DFT results

- H/Si(001)-(2×1), H-covered everywhere but the reaction site, reaction SiH3* + H* → SiH2* + H2(g) (elimination from an adsorbed fragment; the group's H leaves with the other site's H) at the two atoms of one dimer (Ge-SiH3 and Ge-H), lateral cell area of 2.36 nm²: r2SCAN+rVV10 (remark: not checked against measurements; a spin crossing wasn't calculated; a structure isn't fully relaxed; the path's product lies well above the lowest) activation energy of the reverse reaction starting from the adsorbed products 0.10 eV
- reaction Al(CH3)3* → Al(CH3)2* + CH3* on Al/Ni-terminated NiAl(110) precovered with 1.8 (Cp) per nm², lateral cell area: 1.64 nm²: rev-vdW-DF2 (remark: this method missed its lab check on clean surfaces' barriers; the clean surface's cell may differ in width) difference in gas-referenced transition-state energy between the covered and clean surfaces (covered − clean) 0.12 eV
- hydroxylated monoclinic HfO₂(1̄11) with 2.3×10¹⁴ cm⁻² terminal and 2.3×10¹⁴ cm⁻² bridging OH groups, reaction O-H* + MoOCl4 → O-MoOCl3* + HCl (first ligand exchange), lateral cell area of 1.31 nm²: r2SCAN+rVV10 R(H-Cl) in the transition-state geometry, new bond 1.64 Å, R(Mo-O) in the transition-state geometry, new bond 1.89 Å, TS bond length of the O–H bond that is cleaved 1.11 Å, TS bond length of the Mo–Cl bond that is cleaved 2.99 Å, lower bound on the size of the imaginary frequency along the reaction coordinate at the TS 325 cm⁻¹
- monoclinic ZrO₂, O site with CN = 3: r²SCAN d(O–Zr) to the closest Zr atom 2.06 Å, k_stretch(O–Zr) for the nearest Zr 6.4 eV/Å², O–Zr distance to the 2nd nearest Zr atom 2.07 Å, O–Zr stretching force constant for the 2nd nearest Zr atom 5.7 eV/Å², d(O–Zr) for the 3rd nearest Zr atom 2.16 Å, O–Zr bond-stretching force constant k (3rd closest Zr atom) 3.1 eV/Å²
- amorphous InGaZnO₄ (a-InGaZnO₄), Zn atom (bonded to 4 O; 3.38 Å from the defect) at interstitial H (charge -1; as H on metal; nearest metals In at 1.9 Å, Zn at 2.1 Å, Ga at 2.1 Å, Zn at 2.3 Å and In at 3.1 Å): LAK on r2SCAN geometries (remark: such values missed their lab check; a learned potential made the glass; usually not the lowest form at this charge) ⁶⁷Zn NMR quadrupolar coupling parameter C_Q 13.7 MHz
- Ru segregant at the Σ3 (112)[11̄0] STGB in bcc Mo, area per solute atom of 0.73 nm²: r²SCAN (remark: this method missed its lab check) E_seg,min (from a bulk Mo substitutional site, negative if bound) -0.43 eV
- a-In–Ga–Zn–O with cation ratio In:Ga:Zn = 2:2:1, O atom (bonded to 1 In, 1 Ga and 2 Zn at 1.83 to 2.21 Å), quenched structure 6, no defects: HSE06 on r2SCAN geometries (remark: such values missed their lab check; a learned potential made the glass) C_Q (e²qQ/h) of ¹⁷O -3.87 MHz
- interstitial O in amorphous In-Ga oxide (In:Ga = 1:5), at a site where it rests at charge 0 as a peroxide ion, with O bonded to Ga at 1.88 Å, In at 2.13 Å, and O bonded to Ga at 1.96 Å, Ga at 1.98 Å: HSE (remark: a learned potential made the glass; not checked against measurements, and a related check on crystals missed; the RPA puts such levels lower in energy; one site in one model) trap depth E_c − E_t (0/2-) 1.29 eV